DFT results

Compound  Space group  Case  expt.  Functional  Remark  Result
Ni₂Cu₃  C2/m, #12  biaxial ε_∥ = +1%, (001) plane  -  MACE-MPA-0 (machine-learned potential)  -  volume 11.6 Å³/atom
CoNiCu  Imm2, #44  +3% biaxial (100) strain at constant perpendicular cell length  -  GGA-PBEsol  -  mean distance to the nearest neighbour 2.459 Å; shortest distance from Cu to its first shell of neighbours 2.459 Å; longest distance from Cu to its first shell of neighbours 2.550 Å
Sr₂HfNbO₆  P4/mmm, #123  -  -  r²SCAN  -  density of states within about 0.2 eV of the Fermi level 0.243 states/eV per atom
ordered In₀.₇₅Ga₀.₂₅N  P3m1, #156  -  -  GFN1-xTB (tight binding)  -  energy relative to the P2/m structure -156.2 meV/atom
ordered PdSe₁.₅S₀.₅  P2₁, #4  +1% [010] uniaxial strain  -  rev-vdW-DF2  -  longest distance from S to its first shell of neighbours 2.390 Å; mean transverse strain -0.591 %
Ni₁₅Al₄Ge  P4/mmm, #123  +2.25% [110]/[001] shear strain  -  GGA-PBEsol  doubtful  density of states within about 0.4 eV of the Fermi level 0.814 states/eV per atom; spin polarisation near the Fermi level -23.91 %
15R-SiC  R3m  +1% uniaxial strain along [0001]  unstrained SiC (alpha, wurtzite, P63mc): hole mass 1 m_e (300 K)  GGA-PBEsol  -  hole mass (harmonic mean over directions) 0.694 m_e; energy relative to the unstrained cell 1.720 meV/atom; uniaxial stress, positive in tension 5.316 GPa
MnV₂O₆  C2/m, #12  4 GPa  -  GGA-PBE  -  density 4.252 g/cm³; mean distance to the nearest neighbour 1.767 Å; shortest distance from V to its first shell of neighbours 1.704 Å; longest distance from V to its first shell of neighbours 2.123 Å; change in volume -19.63 %
TaRuCN  R3m, #160  -  -  GGA-PBEsol  -  energy of formation -0.40 eV/atom
ordered In₀.₅Ga₀.₅N  P3m1, #156  +1.5% biaxial (0001) strain at constant perpendicular cell length  -  r²SCAN  -  energy relative to the unstrained cell 6.420 meV/atom; mean in-plane stress, positive in tension 5.178 GPa
MoAl  R3̄m, #166  -  -  MACE-MPA-0 (machine-learned potential)  -  volume 15.4 Å³/atom
rorisite (CaFCl)  -  biaxial ε_∥ = +2.4%, (100) plane  -  r²SCAN  doubtful  hole mass (harmonic mean over directions) 1.953 m_e
NbVO₅  Cm, #8  -  -  B3LYP  -  calculated band gap 3.32 eV
Ti₂Si₃C₅  P3m1, #156  4 GPa  -  MACE-MPA-0 (machine-learned potential)  -  volume 11.3 Å³/atom
ordered In₀.₅Al₀.₅P₀.₅Sb₀.₅  Pmm2, #25  -  -  PET-MAD-S 1.6 (machine-learned potential)  -  shear modulus (Hill average) 27.97 GPa; Young's modulus (Hill average) 72.23 GPa; Poisson's ratio (Hill average) 0.291; Vickers hardness (empirical estimate) 4.224 GPa; longitudinal speed of sound in a polycrystal 4.598 km/s; transverse speed of sound in a polycrystal 2.496 km/s
Pd₂AuAgZn₂  P6̄m2, #187  -  -  RPBE  -  density of states within about 0.2 eV of the Fermi level 0.279 states/eV per atom